## ZrNbCN in Pmma, no. 51
DFT (LDA) results
remark: doubtful: it includes the strain energy of another functional's geometry
enthalpy of formation: -1.4 eV per atom

## BeCu2GeSe4 in I-42m, no. 121
DFT-HSE06 results
theoretical electronic band gap: 0.7 eV

## YTiPO in P4/nmm, no. 129
SevenNet-l3i5 (machine-learned potential) results
enthalpy of formation: -1.9 eV per atom

## stibnite antimony sulfide, -1% uniaxial strain along [001]
r2SCAN+D3(BJ) results
theoretical Eg^dir: 1.608 eV
experimental value: unstrained Sb2S3 (Pnma): smallest direct gap 1.72 eV (single crystal, direct, optical absorption)

## V2Fe in P-3m1, no. 164
v2-sregTM results
average DOS within approximately ±0.2 eV of the Fermi level: 0.495 states/eV per atom

## L12 Fe3Ga
DFT-r2SCAN results
magnetic moment per atom: 1.8 Bohr magnetons per atom

## Ga3Al2NSb4 in R3m, no. 160
DFT-HSE06 results
enthalpy of formation: 0.0 eV per atom

## ordered PbS0.75Te0.25 in C2/m, no. 12
DFT-HSE06 results
average bond length from S to its 6 closest atoms: 3.014 Å